## tetragonal KRbH₂I₄ (I422), +1.5% uniaxial strain along [100]
SevenNet-l3i5+D3(BJ) (machine-learned potential) results
energy relative to the unstrained cell: 0.304 meV/atom
uniaxial stress, positive in tension: 0.186 GPa

## orthorhombic Al₄NiPt₂Cu (Cmmm)
PBEsol results
energy of formation: -0.7 eV per atom

## HfSnS4 (P2/m)
SCAN results
remark: doubtful: it includes the strain energy of another functional's geometry
energy of formation: -1.1 eV per atom

## orthorhombic PdRb₂BrCl₂I (Amm2)
PBEsol results
mean electron mass: 0.68 electron masses

## orthorhombic AuPt (Cmmm)
PET-OMAD-S (machine-learned potential) results
volume: 16 Å³ per atom

## cubic RhRuMnGe (F4̄3m), -3% biaxial strain in the (001) plane
PBEsol results
density: 10.63 g/cm³
mean distance to the nearest neighbour: 2.565 Å
shortest distance from Ru to its first shell of neighbours: 2.565 Å
longest distance from Ru to its first shell of neighbours: 2.565 Å
strain normal to the (001) plane: 3.906 %

## orthorhombic Al₃Rh₅ (Cmmm)
PBEsol results
density of states within about 0.2 eV of the Fermi level: 0.640 states/eV per atom

## calcite-type indium borate, -1% uniaxial strain along [1-100]
PBEsol results
theoretical smallest direct gap: 3.375 eV

## rhombohedral Os₃MnHf₂ (R3̄m)
r2SCAN results
density of states within about 0.2 eV of the Fermi level: 0.631 states/eV per atom
spin polarisation near the Fermi level: -2.55 %
largest spin moment on one atom: 3.050 μB

## tetragonal InFe₅Mn₂ (I4/mmm), on the lattice of Mn2Fe5Al
optB88-vdW results
density of states within about 0.2 eV of the Fermi level: 1.136 states/eV per atom
spin polarisation near the Fermi level: 50.96 %
largest spin moment on one atom: 2.409 μB

## trigonal Sn₄HfS₄Se₆ (P3m1)
PET-OMat-S+D3(BJ) (machine-learned potential) results
volume: 24 Å³ per atom

## cubic TaMnBa₂O₆ (Fm3̄m)
PBEsol results
net moment: 0.4 μB per atom

## tetragonal TiLi₂Ag₂S₄ (I4̄2m)
r2SCAN results
volume: 21 Å³ per atom

## tetragonal Hg₃NiTi₈ (P4/mmm)
PET-OMat-S (machine-learned potential) results
elastic constant C44: 75.13 GPa
Poisson's ratio (Hill average): 0.336
longitudinal speed of sound in a polycrystal: 4.392 km/s
transverse speed of sound in a polycrystal: 2.182 km/s
elastic Debye temperature: 280.8 K

## SrCrSi4O10 (P4/ncc)
HISS results
theoretical band gap: 5.2 eV

## orthorhombic CuK₂C₂O₆ (Fdd2)
r2SCAN results
net moment: 0.1 μB per atom